Computed values

Task: estimate the SCAN result for In3GaN4 (P3m1) (+1% biaxial strain in the (0001) plane) (remark: doubtful: so small a gap may close between the k-points).
Answer: theoretical band gap 0.07 eV

Task: estimate the DFT-PBEsol result for VNbC (P3m1, No. 156).
Answer: volume 12.3 Å³ per atom